DFT results

| crystal | space group | case | functional | result |
|---|---|---|---|---|
| w-AlN | - | Ca(Al)-Hf(Al) pair, charge -1, spin 1/2, about C1 symmetry, nucleus: Al with 4 N at 1.84 to 1.93 Å, 3.07 Å from the atom with the most spin | HSE | ²⁷Al quadrupolar coupling constant -3.88 MHz; EFG asymmetry parameter η 0.89; atomic spin population (Voronoi partitioning) 0.117 electrons; site-projected net spin of p character (PAW sphere) 0.011 electrons; atomic d spin population ρd (PAW sphere) 0.013 electrons |
| alpha-Al2O3 | R-3c | point defect Tc(Al), charge -1, spin 1/2, about C3 symmetry, nucleus: Al with 6 O at 1.87 to 1.98 Å, 2.65 Å from the atom with the most spin | PBEsol on HSE06 geometries | ²⁷Al quadrupolar coupling constant 2.27 MHz; atomic spin population (Voronoi partitioning) 0.009 electrons |